* rhombohedral Zn₂SSe (R3m): AFQMC E_coh 3.049 eV atom⁻¹
* rhombohedral CsRbH₂ (R3m): AFQMC E_coh 1.796 eV atom⁻¹
* rhombohedral LiAlS₂ (R3̄m): AFQMC E_coh 4.075 eV atom⁻¹
* MgAs2O4 (C2/m): AFQMC E_coh 4.354 eV atom⁻¹
* KBaBi (F-43m): AFQMC E_coh 2.641 eV atom⁻¹
* cubic AlSb (F4̄3m): AFQMC E_coh 3.478 eV atom⁻¹ [expt.: cohesive energy 165 kcal/mol (zincblende)]
* monoclinic GaGe₃C₃N (Pm): AFQMC E_coh 5.211 eV atom⁻¹
* monoclinic BaBeSiO₄ (Cm): AFQMC E_coh 6.258 eV atom⁻¹
* rhombohedral KAlSbH (R3m): AFQMC E_coh 2.841 eV atom⁻¹
* α-GaN: AFQMC E_coh 4.605 eV atom⁻¹ [expt.: cohesive energy 4.56 eV per atom]
* InSeI (C2/m): AFQMC E_coh 2.869 eV atom⁻¹
* CsKH2 (R3m): AFQMC E_coh 1.809 eV atom⁻¹
* monoclinic InAlBP₃ (Cm): AFQMC E_coh 4.138 eV atom⁻¹
* SrMg3SnN4 (Cm): AFQMC E_coh 3.994 eV atom⁻¹
* tetragonal NaH₂N (P4̄2₁m): AFQMC E_coh 3.071 eV atom⁻¹
* monoclinic Li₂H₆S₃O (Cm): AFQMC E_coh 3.109 eV atom⁻¹
* tetragonal Na₂TlPO₄ (I4̄2m): AFQMC E_coh 4.500 eV atom⁻¹
* triclinic LiS (P1̄): AFQMC E_coh 3.444 eV atom⁻¹
* tetragonal GeS (P4/nmm): AFQMC E_coh 3.601 eV atom⁻¹ [expt.: GeS (Pnma): cohesive energy 715 kJ/mol (heats of formation)]
* LiO (P-6m2): AFQMC E_coh 3.740 eV atom⁻¹
* AsS2 (C2/m): AFQMC E_coh 3.070 eV atom⁻¹
* monoclinic CsLiH₄N₂ (Pm): AFQMC E_coh 3.097 eV atom⁻¹
* orthorhombic AlBiO₄ (Cmmm): AFQMC E_coh 4.700 eV atom⁻¹
* trigonal AlPSnS (P3m1): AFQMC E_coh 3.887 eV atom⁻¹
* tetragonal KN₃: AFQMC E_coh 3.955 eV atom⁻¹
* NaS (P-1): AFQMC E_coh 3.041 eV atom⁻¹
* orthorhombic Al₄PAsSb₂ (Pmm2): AFQMC E_coh 3.756 eV atom⁻¹
* orthorhombic Mg₃CdO₄ (Cmmm): AFQMC E_coh 4.621 eV atom⁻¹
* monoclinic SrZnNCl (Cm): AFQMC E_coh 3.332 eV atom⁻¹
* trigonal Na₂TeF₆ (P3̄1m): AFQMC E_coh 3.551 eV atom⁻¹
* monoclinic B₄N₃P (Pm): AFQMC E_coh 5.900 eV atom⁻¹
* cubic SrSiO₃ (Pm3̄m): AFQMC E_coh 5.993 eV atom⁻¹